With PBE, we obtain for ZnCdSeTe (Pm) (biaxial ε$_{∥}$ = -2%, (001) plane) a hole mass (harmonic mean over directions) of 0.193 m_e, an energy relative to the unstrained cell of 5.752 meV/atom and a mean in-plane stress, positive in tension of -1.483 GPa.
Calculations on TiHfPb$_{2}$O$_{6}$ (Pmm2) with r²SCAN (remark: doubtful) yield a hole mass (harmonic mean over directions) of 0.577 m_e.
Calculations on Ti$_{3}$La$_{2}$Na$_{2}$O$_{10}$ (I4/mmm) (at a pressure of 2 GPa) with r2SCAN+rVV10 (remark: doubtful) yield a hole mass (harmonic mean over directions) of 1.538 m_e.
Calculations on molybdenum dioxydibromide (Cc) (strained +4.5% in shear between [001] and [010]) with LDA yield a hole mass (harmonic mean over directions) of 0.841 m_e, an energy relative to the unstrained cell of 3.836 meV/atom and a shear stress of 1.295 GPa.
With LDA, we obtain for ScIn2AlO6 (Cm) (-2% biaxial strain in the (010) plane) (remark: doubtful) a hole mass (harmonic mean over directions) of 1.109 m_e and an energy relative to the unstrained cell of 9.885 meV/atom.
With r²SCAN, we obtain for Ag₂CeAs₂ (P-3m1, No. 164) a hole mass (harmonic mean over directions) of 0.876 m_e.
Calculations on MoWSSe$_{3}$ (Cm) (biaxial ε$_{∥}$ = -0.8%, (100) plane) with GFN1-xTB (tight binding) yield a hole mass (harmonic mean over directions) of 1.433 m_e.
With PBEsol, we obtain for Zr$_{2}$Pb$_{3}$O$_{7}$ (I4/mmm) a hole mass (harmonic mean over directions) of 0.526 m_e.